First-principles data

SrLaAlTiO₆ (space group R3, rhombohedral); HSE06; theoretical VBM–CBM gap 4.62 eV
Ni6Ir (space group C2); r2SCAN; theoretical VBM–CBM gap 0.00 eV
LiV2S4 (space group F-43m); r2SCAN+rVV10; theoretical VBM–CBM gap 0.47 eV
LiV₂OF₇ (space group C2/m, monoclinic); r2SCAN+U+rVV10; theoretical VBM–CBM gap 1.53 eV
Mn₃Ni₂Be₂₀Al₅ (space group I-4m2, tetragonal); r2SCAN; theoretical VBM–CBM gap 0.00 eV
Cs₅InTe₄ (space group I222, orthorhombic); HSE06; theoretical VBM–CBM gap 2.45 eV
Ru₂Ag₃As₅ (space group C2/m, monoclinic); r2SCAN+rVV10; theoretical VBM–CBM gap 0.00 eV
AgCuFeCrO4 (space group P2/c); r2SCAN+U; theoretical VBM–CBM gap 1.13 eV
Sc2ZrTaN5 (space group Cmcm); r2SCAN; theoretical VBM–CBM gap 0.14 eV
Zn₇Be₅Si₆O₂₄ (space group P1, triclinic); HSE06; theoretical VBM–CBM gap 5.64 eV
BiMoS₃ (space group P1, triclinic); r2SCAN+rVV10; theoretical VBM–CBM gap 0.00 eV
CsEu₂F₇ (space group C2/m, monoclinic); r2SCAN+rVV10; theoretical VBM–CBM gap 0.73 eV
Ba2Ir2S5 (space group P21/m); r2SCAN; theoretical VBM–CBM gap 1.32 eV
(NH4)2Rb3Al4TaF22 (space group P1), start: HSE06; GW (G0W0 from HSE06); theoretical VBM–CBM gap 10.32 eV
cubic dipotassium hexachlororhenate; HSE06; theoretical VBM–CBM gap 2.72 eV
La₁₂CoNi₆ (space group Im-3, cubic); r2SCAN; theoretical VBM–CBM gap 0.00 eV
InMo₃S₃ (space group P6₃/m, hexagonal); HSE06 with spin-orbit coupling; theoretical VBM–CBM gap 0.00 eV
Y2Co2Se5 (space group P-4m2); r2SCAN+rVV10; theoretical VBM–CBM gap 0.36 eV
Ga₂GeSi₂Te₃ (space group R3m, rhombohedral); optB86b-vdW; theoretical VBM–CBM gap 0.00 eV
Fe₂Zn₂C (space group P-3m1, trigonal); r2SCAN; theoretical VBM–CBM gap 0.00 eV
MnAl2O5 (space group C2/c); HSE06; theoretical VBM–CBM gap 3.19 eV
RhSb (space group P6₃/mmc, hexagonal), spin-unpolarized; r2SCAN+rVV10; theoretical VBM–CBM gap 0.00 eV
Na₇LiCd₄SnGe₃S₁₆ (space group P1, triclinic); HSE06; theoretical VBM–CBM gap 3.42 eV
Nb₂VN₃ (space group P-6m2, hexagonal); r2SCAN; theoretical VBM–CBM gap 0.00 eV
MgPdTe (space group F-43m, cubic); HSE06; theoretical VBM–CBM gap 0.00 eV
Ca₂Bi₂(PO₄)₃Cl (space group P1, triclinic); HSE06; theoretical VBM–CBM gap 3.95 eV
RuIrTaSe₆ (space group Pmn2₁, orthorhombic); r2SCAN+rVV10; theoretical VBM–CBM gap 0.27 eV
LiFeGeO₄ (space group C222₁, orthorhombic); r2SCAN+U; theoretical VBM–CBM gap 3.38 eV
C15 ZrCo₂; r2SCAN; theoretical VBM–CBM gap 0.00 eV
MgZn₁₂Sc₁₁O₁₂ (space group P-1, triclinic), spin-unpolarized; r2SCAN; theoretical VBM–CBM gap 0.00 eV
Cr2CAs (space group R-3m); r2SCAN; theoretical VBM–CBM gap 0.00 eV
tribarium tungstate (Ba₃WO₆) (space group P2₁/c, monoclinic); HSE06; theoretical VBM–CBM gap 4.27 eV